Calculated properties

According to harmonic transition-state theory on optB88-vdW//rev-vdW-DF2, the step in which adsorbed CH3C(O)2CHC(CH)O and adsorbed O react to give adsorbed CH3C(O)2CHC(C)O and adsorbed OH on Ru(10-11) (remark: the same calculation in rev-vdW-DF2 missed its lab check on barriers) has a log10(kf/s⁻¹) at 200 °C, per site at unit coverages of -3.8, a log10(kf/s⁻¹) at 300 °C, per site at unit coverages of -0.9, a log10(kf/s⁻¹) at 400 °C, per site at unit coverages of 1.2 and a 300 °C reverse rate constant per site at unit coverages, log10(k/s⁻¹) of -0.1.